Calculated properties

Crystal & Symmetry & Case & Theory & Remark & Substitution energy [eV] \\
\hline
K₃PtH₅ (potassium platinum hydride) & P4/mbm & Fe_Pt defect, 1 out of 4 & MACE-MPA-0 (machine-learned potential) & - & 3.08 \\
L12 Fe₃Pt & Pm3̄m & In_Fe defect, 1 out of 24 & BEEF-vdW & doubtful: it includes the strain energy of another functional's geometry & 0.24 \\
Lu₃ScO₆ (lutetium scandium oxide) & R3̄ & Cd_Sc defect (site 1 of 2), 1 out of 4 & MACE-MPA-0 (machine-learned potential) & - & 7.49 \\
Hf₄SiN₂ & Cmcm & Al_Si defect, 1 out of 4 & MACE-MPA-0 (machine-learned potential) & - & 1.02 \\
Cd₃PI₃ & Pm & As_P defect, 1 out of 4 & DFT (PBEsol) & - & 0.04 \\
intermetallic AgCu₂Al₅ & Cm & Ge_Al defect (next to 3 Ag, 5 Al and 5 Cu), 1 out of 15 & DFT (PBEsol) & - & 0.56 \\
TaCoSi (tantalum cobalt silicide) & F4̄3m & Hf_Ta defect, 1 out of 8 & PET-OMat-S (machine-learned potential) & - & -0.33 \\
Ti₂Pt₂NiCuAl₂ & P4̄m2 & Ga_Ni defect, 1 out of 4 & N12 & - & 0.42 \\